[HSE06] AgAl₄ in C2/m: near-Fermi-level density of states (DOS, window half-width ≈ 0.2 eV) = 0.286 states/eV per atom
[r²SCAN] SnGeSeTe in P4mm: E_form = -0.20 eV per atom
[GGA-PBEsol] Cs2Au2TeSe5 in C2: E_form = -0.46 eV per atom
[r²SCAN] Nb3Si5As in C2, on the lattice of Nb3Ge5As (remark: without LO-TO splitting): ω_max(Γ) = 348 1/cm
[GGA-PBEsol] AlB2-type NbB₂: cell volume per atom = 9.1 A^3/atom
[B3LYP] Rb₂PtSe₂ in Immm, +2.4% equibiaxial strain in (100): cell volume per atom = 32.7 A^3/atom
[GGA-PBEsol] MgCd₃S₃Se in P3m1, -2.4% equibiaxial strain in (0001) (remark: doubtful): ε_s = 8.9
[PBEsol+SOC] Ce2O2S in P-3m1: net magnetization = 0.38 Bohr magnetons per atom
[HSE06+D3(BJ)] IrSnSe4 in C2/m, -1.6% biaxial strain in the (100) plane: calculated bandgap = 0.00 eV
[r2SCAN+rVV10] L12 MnPt₃ in Pm-3m, +1.6% equibiaxial strain in (110): net magnetization = 1.16 Bohr magnetons per atom [measured: unstrained MnPt3 (Cu3Au type, Pm-3m): saturation moment per atom = 1.01 μB (0 K, ordered state)]
[rSCAN] In₄GaAlP₂As₄ in P1 (remark: doubtful: it includes the strain energy of another functional's geometry): Ga₅AlP₂As₄–In₅AlP₂As₄ mixing energy (R3 endmembers as reference) = 8.642 meV atom⁻¹
[PBEsol+DMFT] TiTaW₂Si₂ in Fmm2: calculated bandgap = 0.00 eV
[GGA-PBEsol] CoPd₅ in P-62m: near-Fermi-level density of states (DOS, window half-width ≈ 0.2 eV) = 1.373 states/eV per atom, spin polarization P close to the Fermi level = -71.65 %, largest on-site spin moment = 2.218 μ_B
[HSE06] ordered In₀.₆₂₅Al₀.₃₇₅As in Cm: E_form = -0.45 eV per atom
[PBEsol0] Sr3Hf2PbO9 in P-3m1: softest optical mode frequency at q = 0 (negative if unstable) = -146.9 1/cm
[rMGGAC] Tl₂MgSiS₄ in I-42m: calculated minimum direct energy gap = 1.422 eV
[r²SCAN] PtAu5 in Cmmm, -3.6% biaxial strain in the (100) plane: near-Fermi-level density of states (DOS, window half-width ≈ 0.2 eV) = 0.247 states/eV per atom, E_strained − E_unstrained = 23.46 meV atom⁻¹, mean in-plane normal stress in the tension-positive convention = -7.016 GPa
[B3LYP] MgCd₂SSe₂ in P3m1: calculated minimum direct energy gap = 1.963 eV
[LDA] ScGaAlN₃ in Imm2: cell volume per atom = 9.5 A^3/atom
[rVV10] GeSb₂Te₄ in R3m, -2% equibiaxial strain in (0001): cell volume per atom = 32.5 A^3/atom
[GGA-PBEsol] MgPb2Ge2S5 in R3m, on the lattice of MgPb2Sn2S5: softest optical mode frequency at q = 0 (negative if unstable) = -79.39 1/cm
[BEEF-vdW] La3PS2 in C2/m: near-Fermi-level density of states (DOS, window half-width ≈ 0.4 eV) = 0.538 states/eV per atom
[LDA] MgSc₂Ti in P4/mmm: E_form = 0.00 eV per atom
[evGW@r2SCAN] InB₃N₄ in Cm, +1% equibiaxial strain in (001), other strain components zero: calculated bandgap = 1.96 eV
[HSE06] Ca₂Au₃ in P-3m1 (remark: without LO-TO splitting): ω_max(Γ) = 191 1/cm
[r²SCAN] hexagonal Sb₂Te in P-3m1: calculated bandgap = 0.00 eV
[MACE-MPA-0 (machine-learned potential)] CoPdPt₂N in P4/mmm (remark: without LO-TO splitting): ω_max(Γ) = 431 1/cm
[DD-PBE0] InGa₂N₃ in Imm2, +2% equibiaxial strain in (100), other strain components zero: calculated bandgap = 1.16 eV
[HSE06] LuScB₂O₆ in R-3, uniaxial strain ∥ [0001]: -1%: softest optical mode frequency at q = 0 (negative if unstable) = 138.1 1/cm
[LDA] Ca₂IrCuN₂ in Pmmm: near-Fermi-level density of states (DOS, window half-width ≈ 0.2 eV) = 0.325 states/eV per atom
[optB88-vdW] Y₂SiTe in C2/m: near-Fermi-level density of states (DOS, window half-width ≈ 0.4 eV) = 0.327 states/eV per atom
[HISS+SOC] MgGeP2 in I-42d, -1% biaxial strain in the (100) plane: calculated bandgap = 2.28 eV [measured: unstrained MgGeP2 (sphalerite, F-43m): band gap = 2.0 eV]